Calculated properties

When Tl2ZnSnTe4 in I-42m is calculated with r2SCAN+rVV10, the bulk modulus divided by modulus of rigidity is 1.75, the longitudinal acoustic velocity is 2.61 km s⁻¹, the transverse sound velocity is 1.49 km s⁻¹, the average sound velocity is 1.65 km s⁻¹, the Debye temperature is 156 K and the minimum lattice contribution to the thermal conductivity is 0.31 W/m·K. When Zr2Ir2Ga in C2/c is calculated with r²SCAN, the mean Zr Bader volume is 13.8 Å3, the mean Ir Bader volume is 22.7 Å3 and the mean Ga Bader volume is 15.6 Å3. We ran r²SCAN on CsNpOsO6 in Imma and found that its mean Cs Bader volume is 37.6 Å3, its mean Np Bader volume is 14.2 Å3, its mean Os Bader volume is 10.5 Å3 and its mean O Bader volume is 14.5 Å3. When Ca2MgAl in Fm-3m is calculated with r²SCAN, the interband imaginary permittivity ε″ at 0.5 eV is 70, the interband imaginary permittivity ε″ at 0.75 eV is 37, the interband imaginary permittivity ε″ at 1 eV is 15, the interband imaginary permittivity ε″ at 1.25 eV is 7.9, the interband imaginary permittivity ε″ at 1.5 eV is 10 and the interband imaginary permittivity ε″ at 2 eV is 20. When CaPdSb in Pnma is calculated with r²SCAN, the g(E_F) is 0.46 per eV per atom. When Ti3Rh5Pd in P63/mcm is calculated with r²SCAN, the average partial charge on titanium by Bader partitioning is 1.53 e, the average partial charge on rhodium by Bader partitioning is -0.81 e and the average partial charge on palladium by Bader partitioning is -0.55 e. We ran r2SCAN+U on YBiCr2O6 in R3 and found that its stiffness coefficient c15 is 1.5 GPa. We ran r²SCAN on Ni8Ga in I4/mmm and found that its interband imaginary permittivity ε″ at 3 eV is 11 and its interband imaginary permittivity ε″ at 5 eV is 5.7. We ran r²SCAN on Co2Rh in Cm and found that its saturation magnetization is 1.49 T and its electron spin polarisation at ε_F is -58 %. When AcBiV2O8 in I-4m2 is calculated with HSE06, the calculated band gap is 4.57 eV. When NiV3(PO4)6 in P1 is calculated with r2SCAN+U shifted to the HSE06 gap, the principal refractive index at 589 nm (53° from b) is 2.39, the refractive index at 8° from [001] at a wavelength of 589 nm is 2.69 and the refractive index at 589 nm in a direction 17° from the a axis is 2.77. We ran r²SCAN on Ba2SrWO6 in Fm-3m and found that its energy separation between the two highest valence bands is 0.00 eV.